Relaxed structures from a DFT study of cyclo[CCH2CHCHCCHCHCH] adsorbed on Rh(100)

They can include metastable forms and reference structures, such as a clean host or a free molecule. Learned potentials proposed many of the starting structures, and made any amorphous part.

A slab (C8H7Rh80), relaxed in rev-vdW-DF2 with the first 48 atoms held:
95
Lattice="10.7803 0 0 0 10.7803 0 0 0 25" pbc="T T F"
Rh 0 0 6
Rh 2.695 0 6
Rh 5.39 0 6
Rh 8.085 0 6
Rh 0 2.695 6
Rh 2.695 2.695 6
Rh 5.39 2.695 6
Rh 8.085 2.695 6
Rh 0 5.39 6
Rh 2.695 5.39 6
Rh 5.39 5.39 6
Rh 8.085 5.39 6
Rh 0 8.085 6
Rh 2.695 8.085 6
Rh 5.39 8.085 6
Rh 8.085 8.085 6
Rh 1.347 1.347 7.906
Rh 4.043 1.347 7.906
Rh 6.738 1.347 7.906
Rh 9.433 1.347 7.906
Rh 1.347 4.043 7.906
Rh 4.043 4.043 7.906
Rh 6.738 4.043 7.906
Rh 9.433 4.043 7.906
Rh 1.347 6.738 7.906
Rh 4.043 6.738 7.906
Rh 6.738 6.738 7.906
Rh 9.433 6.738 7.906
Rh 1.347 9.433 7.906
Rh 4.043 9.433 7.906
Rh 6.738 9.433 7.906
Rh 9.433 9.433 7.906
Rh 0 0 9.811
Rh 2.695 0 9.811
Rh 5.39 0 9.811
Rh 8.085 0 9.811
Rh 0 2.695 9.811
Rh 2.695 2.695 9.811
Rh 5.39 2.695 9.811
Rh 8.085 2.695 9.811
Rh 0 5.39 9.811
Rh 2.695 5.39 9.811
Rh 5.39 5.39 9.811
Rh 8.085 5.39 9.811
Rh 0 8.085 9.811
Rh 2.695 8.085 9.811
Rh 5.39 8.085 9.811
Rh 8.085 8.085 9.811
Rh 1.345 1.349 11.735
Rh 4.032 1.341 11.726
Rh 6.72 1.342 11.717
Rh 9.445 1.326 11.715
Rh 1.357 4.034 11.74
Rh 6.724 4.084 11.717
Rh 9.452 4.06 11.704
Rh 1.346 6.731 11.725
Rh 4.056 6.727 11.73
Rh 6.745 6.751 11.746
Rh 1.34 9.431 11.723
Rh 4.053 9.439 11.732
Rh 9.419 9.431 11.746
Rh 4.057 4.02 11.754
Rh 9.414 6.724 11.759
Rh 6.753 9.447 11.751
Rh 8.101 2.751 13.518
Rh 0.033 5.392 13.547
Rh 2.696 5.384 13.548
Rh 2.696 8.082 13.55
Rh 2.687 10.774 13.548
Rh 2.683 2.686 13.565
Rh 5.366 5.421 13.569
Rh 0.005 8.079 13.552
Rh 5.39 8.092 13.553
Rh 8.084 8.097 13.578
Rh 0.022 10.752 13.552
Rh 5.372 10.759 13.565
Rh 8.094 0.055 13.724
Rh 5.372 2.665 13.694
Rh 10.727 2.651 13.655
Rh 8.145 5.405 13.753
C 6.777 3.168 15.016
C 9.314 2.464 15.122
C 8.829 1.107 15.492
C 7.064 4.525 15.467
C 6.404 1.915 15.608
C 7.406 0.831 15.661
C 8.435 4.8 15.806
H 6.264 5.154 15.894
H 9.519 0.44 16.032
C 9.356 3.619 16.129
H 10.394 3.992 16.205
H 7.138 10.748 16.28
H 5.621 1.877 16.378
H 8.632 5.701 16.398
H 9.085 3.249 17.14

A slab (C8H7Rh80), relaxed in rev-vdW-DF2 with the first 48 atoms held:
95
Lattice="10.7803 0 0 0 10.7803 0 0 0 25" pbc="T T F"
Rh 0 0 6
Rh 2.695 0 6
Rh 5.39 0 6
Rh 8.085 0 6
Rh 0 2.695 6
Rh 2.695 2.695 6
Rh 5.39 2.695 6
Rh 8.085 2.695 6
Rh 0 5.39 6
Rh 2.695 5.39 6
Rh 5.39 5.39 6
Rh 8.085 5.39 6
Rh 0 8.085 6
Rh 2.695 8.085 6
Rh 5.39 8.085 6
Rh 8.085 8.085 6
Rh 1.347 1.347 7.906
Rh 4.043 1.347 7.906
Rh 6.738 1.347 7.906
Rh 9.433 1.347 7.906
Rh 1.347 4.043 7.906
Rh 4.043 4.043 7.906
Rh 6.738 4.043 7.906
Rh 9.433 4.043 7.906
Rh 1.347 6.738 7.906
Rh 4.043 6.738 7.906
Rh 6.738 6.738 7.906
Rh 9.433 6.738 7.906
Rh 1.347 9.433 7.906
Rh 4.043 9.433 7.906
Rh 6.738 9.433 7.906
Rh 9.433 9.433 7.906
Rh 0 0 9.811
Rh 2.695 0 9.811
Rh 5.39 0 9.811
Rh 8.085 0 9.811
Rh 0 2.695 9.811
Rh 2.695 2.695 9.811
Rh 5.39 2.695 9.811
Rh 8.085 2.695 9.811
Rh 0 5.39 9.811
Rh 2.695 5.39 9.811
Rh 5.39 5.39 9.811
Rh 8.085 5.39 9.811
Rh 0 8.085 9.811
Rh 2.695 8.085 9.811
Rh 5.39 8.085 9.811
Rh 8.085 8.085 9.811
Rh 4.044 1.342 11.74
Rh 1.355 1.353 11.727
Rh 6.747 1.35 11.722
Rh 9.439 1.353 11.724
Rh 1.341 4.044 11.745
Rh 4.038 4.035 11.733
Rh 6.739 4.045 11.723
Rh 9.437 4.047 11.736
Rh 1.339 6.739 11.746
Rh 4.038 6.747 11.732
Rh 6.739 6.736 11.725
Rh 9.435 6.731 11.735
Rh 1.355 9.427 11.727
Rh 4.043 9.44 11.742
Rh 6.745 9.429 11.721
Rh 9.439 9.426 11.723
Rh 5.437 0 13.54
Rh 8.086 2.699 13.548
Rh 2.696 5.392 13.547
Rh 8.086 8.081 13.55
Rh 8.09 10.779 13.54
Rh 2.772 0.003 13.641
Rh 0.019 2.647 13.645
Rh 2.712 2.731 13.592
Rh 5.41 2.699 13.551
Rh 5.391 5.39 13.553
Rh 8.089 5.389 13.553
Rh 10.774 5.391 13.569
Rh 2.707 8.052 13.597
Rh 5.409 8.082 13.551
Rh 10.767 0.003 13.696
Rh 0.006 8.134 13.652
C 0.496 9.43 15.147
C 0.489 1.351 15.154
C 1.943 1.246 15.417
C 1.961 9.5 15.386
C 2.583 10.765 15.719
H 2.435 2.126 15.881
H 2.44 8.619 15.862
H 9.385 1.815 16.107
C 10.407 9.551 16.34
H 3.531 10.766 16.265
C 10.345 1.323 16.363
H 10.081 8.617 16.814
C 10.036 10.724 16.892
H 0.005 1.931 17.179
H 9.425 10.701 17.799
